Computed values

When the (110) surface of VIr3In2 [P4/mmm] (8.2 Å film) is calculated with DFT (PBEsol), the work function is 4.7 eV.
When Sb substituting for Sn in Mg3Au4Sn [Im-3m] (1 in 4) is calculated with TM (remark: doubtful: it includes the strain energy of another functional's geometry), the substitution energy is 0.5 eV.